First-principles data

HSE06 gives Ag at an interstitial site in amorphous Hf₃₃.₃₃O₆₆.₆₇ (averaged over sites) (remark: this method failed its lab check; a learned potential made the glass; the carrier often lies away from the defect) a transition level above valence band (+3/+2) of 1.75 eV, a transition level below conduction band (+3/+2) of 3.86 eV, a transition level above valence band (+3/+1) of 1.27 eV and a transition level below conduction band (+3/+1) of 4.35 eV.